First-principles data

Within r²SCAN, As3Ga2In2Sb [#156] (biaxial ε_∥ = +1%, (0001) plane) is found to have a unit cell dimension a of 4.271 Å, a unit-cell parameter c of 13.99 Å, a crystal density of 5.377 g/cm³, an average nearest-neighbour interatomic distance of 2.561 Å, a minimum distance from As to its nearest neighbors of 2.474 Å and a maximum distance from As to its first-shell neighbors of 2.634 Å. Within TM, AuPtSi2Sr [#119] is found to have a calculated band gap of 0.00 eV.